Crystal, Symmetry, System, experiment, Method, Bulk elastic modulus [GPa]
GaScO₃, P3m1, -, -, PBE+D3(BJ), 91
Ga₂InB₃N₆, P3m1, -, -, PET-OMat-S (machine-learned potential), 211
CsKTe, F4̄3m, lattice fixed to that of CsKSe, -, r2SCAN+D4, 26
BN, P-6m2, -, BN (4-coordinate): bulk modulus = 369 GPa, rev-vdW-DF2, 140
Sr₂Ca₂As₂O, Imm2, -, -, DFT (PBEsol), 53
hcp Co, P63/mmc, -, "bulk modulus = 190.1 GPa (hexagonal, single crystal, from elastic constants)", CHGNet 0.3.0 (machine-learned potential), 101
CuZn₅O₆, P3m1, -, -, SevenNet-0 (machine-learned potential), 131
cubic BaSnO3, Pm-3m, -, "bulk modulus = 146 GPa (cubic, ceramic)", DFT (PBEsol), 152
PbCaVO₄, I4mm, -, -, PET-OMat-S (machine-learned potential), 116
ordered CaAl₀.₂₅Ga₀.₇₅SiH, P3m1, -, -, MACE-MPA-0 (machine-learned potential), 60
ordered Mo₃Al₀.₅In₀.₅, Pm3̄, -, -, SevenNet-l3i5 (machine-learned potential), 253
Pt2Ni2SiGe3, Pm, -, -, PET-OMat-S (machine-learned potential), 136